Calculated properties

| Crystal | Symmetry | Case | Theory | Remark | Workfunction [eV] |
|---|---|---|---|---|---|
| tetragonal LaGaAl3 | I4mm, #107 | (100) facet, 8.5 Å thick layer | DFT (LDA) | - | 3.98 |
| IrB3 | P-6m2 | (11-20) surface, 7.3 Å film | DFT (LDA) | - | 5.72 |
| hexagonal Fe3Pt | P63/mmc, #194 | (10-10) facet, 11.2 Å thick layer | DFT (r2SCAN) | - | 4.78 |
| orthorhombic AuSn | Pnma, #62 | (100) facet, 4.3 Å thick layer | DFT (r2SCAN) | - | 4.39 |
| Ti2MoMn3 | - | (110)-oriented film, ca. 8 Å thick | DFT (r2SCAN) | doubtful | 4.57 |
| rhombohedral MnPt3Sb8 | R-3, #148 | (0001) facet, 7.4 Å thick layer | DFT (r2SCAN) | not the ground state | 4.59 |
| orthorhombic CuZn2Al | Pmmn, #59 | (100) facet, 4.3 Å thick layer | HISS | doubtful | 4.45 |
| tetragonal Ta8Pt | I4/mmm, #139 | (100) facet, 19.2 Å thick layer | DFT (PBEsol) | - | 4.09 |
| Ir3RhCo4 | R3m | (11-20) surface, 4.0 Å film | DFT (r2SCAN) | doubtful | 4.60 |
| tetragonal Pt3Ga | I4/mcm, #140 | (101) facet, 9.0 Å thick layer | hybrid DFT (HSE06) | - | 5.14 |
| Y4Au3Zn | P4/mmm | (110) surface, 5.0 Å film | vdW-DF-cx | - | 2.69 |
| Ti3Sb | I4/mcm | (101) surface, 7.0 Å film | MS-PBEl | - | 3.48 |
| L12 TiIr3 | Pm-3m | (311) surface, 3.5 Å film | DFT (PBEsol) | - | 4.71 |
| trigonal AuAg2In | P-3m1, #164 | (11-20) facet, 9.1 Å thick layer | DFT (PBEsol) | - | 4.35 |
| CaNbIr2Al | I-4m2 | (100) surface, 6.2 Å film | SG4 | - | 3.85 |
| tetragonal MgZrRh | P4/nmm, #129 | (100) facet, 6.5 Å thick layer | DFT (PBEsol) | - | 3.36 |
| CaPtP | P-6m2 | (11-20) surface, 16.1 Å film | hybrid DFT (HSE06) | - | 3.89 |
| CoSb2O3Br2 | - | Pb substituting for Sb in a sheet, Pb doping level: 12.5% | DFT (r2SCAN) | not the ground state; doubtful | 5.89 |
| CaSb | P63/mmc | (10-10) surface, 4.1 Å film | DFT (r2SCAN) | - | 2.95 |
| monoclinic Y5HfP6 | C2/m, #12 | (010) facet, 5.9 Å thick layer | hybrid DFT (HSE06) | doubtful | 3.26 |
| cubic Rh6Al2B | Fm-3m, #225 | (111) facet, 18.0 Å thick layer | SCAN+rVV10 | - | 5.02 |
| tetragonal La4YSn3 | I4/mcm, #140 | (101) facet, 5.6 Å thick layer | hybrid DFT (HSE06) | - | 3.02 |
| monoclinic YZrSe3 | P21/m, #11 | (010) facet, 5.7 Å thick layer | DFT (PBEsol) | - | 4.33 |
| monoclinic TiAlV2C4 | C2/m, #12 | (010) facet, 5.9 Å thick layer | DFT (LDA) | - | 4.31 |
| YbPtGe | Pnma | (001) surface, 14.9 Å film | TM | - | 2.98 |
| Be6NiZn | R-3m | (11-20) surface, 3.7 Å film | DFT (r2SCAN) | - | 4.97 |
| NbMo4SSe9 | - | nanosheet | vdW-DF-C09 | doubtful | 5.57 |
| tetragonal Pt4Ni3Sn | I4/mmm, #139 | (100) facet, 5.8 Å thick layer | DFT (r2SCAN) | doubtful | 4.90 |
| cubic VMnAl2 | F-43m, #216 | (110) facet, 12.4 Å thick layer | HLE16 | doubtful | 5.00 |
| orthorhombic Nb11W | Immm, #71 | (001) facet, 4.9 Å thick layer | DFT (r2SCAN) | - | 3.62 |
| tetragonal IrNiSn4 | P4/mmm, #123 | (101) facet, 7.2 Å thick layer | DFT (r2SCAN) | - | 4.33 |
| MgMo2Si2 | P4/mbm | (100) surface, 6.6 Å film | DFT (r2SCAN) | - | 4.28 |